{"compound": "an uncharged 180° domain wall in an NbOI2-type monolayer of TiOI2", "system": "started between two chains, two walls per 2 cells", "method": "DFT (LDA)", "remark": "not checked against measurements; the wall may be at a saddle, and functionals differ widely", "polar displacement ratio u_max/u_0 (peak between walls over uniform layer)": 0.97}